1. Ni3 Te4 Ti1 [P-43m]: DFT-r2SCAN wavelength of the dip in R(λ) 540 nm, R at the reflectance dip 30 %
2. Pd1 Pt1 Sc1 Zr1 [F-43m]: DFT-r2SCAN imaginary part of the interband dielectric function at 0.5 eV 109, imaginary part of the interband dielectric function at 0.75 eV 36, imaginary part of the interband dielectric function at 1 eV 17, imaginary part of the interband dielectric function at 1.25 eV 12, imaginary part of the interband dielectric function at 1.5 eV 13, imaginary part of the interband dielectric function at 2 eV 7.7
3. Ba1 F4 O1 V1 [Fdd2]: r²SCAN+U CBM effective mass 23.00 m_e
4. Cu2 Ga1 In1 S4 [I-4]: DFT-r2SCAN occupation n_3d per Cu atom 9.8, DOS-weighted average of E − E_VBM over occupied Cu 3d states -1.72 eV, occupation n_5s per In atom 1.0, DOS-weighted average of E − E_VBM over occupied In 5s states -7.24 eV, occupation n_5p per In atom 1.5, occupation n_4s per Ga atom 1.0
5. Mo6 Ti1 V2 [C2/m]: DFT-r2SCAN occupation n_3d per Ti atom 2.8, occupied Ti 3d band center relative to the Fermi level -1.64 eV, occupation n_3d per V atom 3.8, occupied V 3d band center relative to the Fermi level -1.57 eV, occupation n_4d per Mo atom 5.3, occupied Mo 4d band center relative to the Fermi level -2.43 eV
6. TiIrSi [P-62m]: DFT-r2SCAN occupation n_3d per Ti atom 2.9, occupied Ti 3d band center relative to the Fermi level -2.33 eV, occupation n_5d per Ir atom 8.0, occupied Ir 5d band center relative to the Fermi level -3.89 eV, occupation n_3p per Si atom 3.1, occupied Si 3p band center relative to the Fermi level -4.34 eV
7. F6 K1 Na1 Sn1 [Pna2_1]: DFT-r2SCAN effective mass of holes in the c direction 34 m_e
8. Hf2PtZn [P4/mmm]: DFT-r2SCAN imaginary part of the interband dielectric function at 3 eV 11, imaginary part of the interband dielectric function at 5 eV 12
9. In1 Mg1 Zr1 [Amm2]: DFT-r2SCAN imaginary part of the interband dielectric function at 3 eV 16, imaginary part of the interband dielectric function at 5 eV 9.5
10. Cu5 Mg1 Zn4 [P4/mmm]: DFT-r2SCAN occupation n_3d per Cu atom 9.8, occupied Cu 3d band center relative to the Fermi level -3.37 eV, occupation n_3d per Zn atom 10, occupied Zn 3d band center relative to the Fermi level -7.71 eV
11. Al2 Fe1 Ga1 Hf3 Rh2 [Imm2]: DFT-r2SCAN Hf 5d partial density of states at the Fermi level per eV per Hf atom 0.41, Fe 3d partial density of states at the Fermi level per eV per Fe atom 0.74, Rh 4d partial density of states at the Fermi level per eV per Rh atom 0.31, Ga 4s partial density of states at the Fermi level per eV per Ga atom 0.024, Ga 4p partial density of states at the Fermi level per eV per Ga atom 0.20, Al 3p partial density of states at the Fermi level per eV per Al atom 0.22
12. TcI3Br [P21/m]: r²SCAN+rVV10 average Tc Bader charge 1.05 e, average I Bader charge -0.20 e, average Br Bader charge -0.44 e